Mg30MnCrO32 (P4/mmm); r²SCAN+U; shear modulus of elasticity: 116 GPa; Young's modulus E: 283 GPa
LiSn4Se5 (I4/m, No. 87); r²SCAN+rVV10; shear modulus of elasticity: 25 GPa; Young's modulus E: 64 GPa
Ta3Be2 (P4/mbm); r²SCAN+rVV10; shear modulus of elasticity: 116 GPa; Young's modulus E: 292 GPa
Ca3Nb2O8 (I4_1/a, No. 88); r2SCAN; shear modulus of elasticity: 58 GPa; Young's modulus E: 151 GPa
NiTi2O2(PO4)2 (P21/c); r²SCAN+U; shear modulus of elasticity: 64 GPa; Young's modulus E: 163 GPa
NaBiO2 (C2/c, No. 15); r²SCAN+rVV10; shear modulus of elasticity: 26 GPa; Young's modulus E: 67 GPa
BaRuGe (P4/nmm, No. 129); r2SCAN; shear modulus of elasticity: 17 GPa; Young's modulus E: 39 GPa
Pb8Ti8O23 (Pmm2, No. 25); r2SCAN; shear modulus of elasticity: 37 GPa; Young's modulus E: 94 GPa
GeSi2O6 (C2, No. 5); r2SCAN; shear modulus of elasticity: 38 GPa; Young's modulus E: 88 GPa
yttrium platinum bismuth (YPtBi) (F-43m, No. 216); r²SCAN+rVV10; shear modulus of elasticity: 48 GPa; Young's modulus E: 124 GPa
Li3Mn2(P2O7)2 (P1); r2SCAN; shear modulus of elasticity: 37 GPa; Young's modulus E: 96 GPa
Mn6Fe7 (R-3m, No. 166); r2SCAN; shear modulus of elasticity: 83 GPa; Young's modulus E: 202 GPa
double perovskite La2MgMnO6; r2SCAN; shear modulus of elasticity: 90 GPa; Young's modulus E: 227 GPa
KC2O2N5 (P-1); r2SCAN; shear modulus of elasticity: 8 GPa; Young's modulus E: 21 GPa
TaMo2B2 (P4/mbm, No. 127); r2SCAN; shear modulus of elasticity: 186 GPa; Young's modulus E: 461 GPa
RbMo3Cl7 (C2/c, No. 15); r²SCAN+U+rVV10; shear modulus of elasticity: 7 GPa; Young's modulus E: 17 GPa